Simulation summary

tetragonal Al₅RuTi₂ [P4/mmm, no. 123] / LAK (remark: doubtful: it includes the strain energy of another functional's geometry) / ΔHf: -0.39 eV atom⁻¹
TaNbC2 [P4/mmm] / WC / ΔHf: -0.66 eV atom⁻¹
hexagonal KPZn [P6₃/mmc, no. 194] / PET-OMAD-S (machine-learned potential) / B0: 38 GPa
chalcopyrite silver aluminum disulfide [I4̄2d, no. 122] / PBEsol / second-order elastic constant C33: 88.60 GPa / second-order elastic constant C44: 25.64 GPa / Poisson's ratio (Voigt–Reuss–Hill average): 0.370 / aggregate compressional wave velocity VP: 5.073 km s⁻¹ / polycrystalline transverse sound velocity: 2.301 km s⁻¹ / elastic-constant Debye temperature TD: 281.4 K
MoSi2-type PdTi₂ [I4/mmm, no. 139] / PBEsol / in-plane ρλ product: 10.21 10⁻¹⁶ Ω m² / ρ × λ parallel to the c axis: 13.80 10⁻¹⁶ Ω m²
tetragonal C₂HfNb [P4/mmm, no. 123], 1 + 1 superlattice / PBEsol / room-temperature resistivity: 18.5 μΩ-cm
L10 CdPd / SevenNet-l3i5 (machine-learned potential) / ΔHf: -0.41 eV atom⁻¹
rock-salt LaTe [Fm-3m] / r2SCAN / room-temperature resistivity: 30.3 μΩ-cm; vs experiment: resistivity 50 μΩ cm (NaCl type)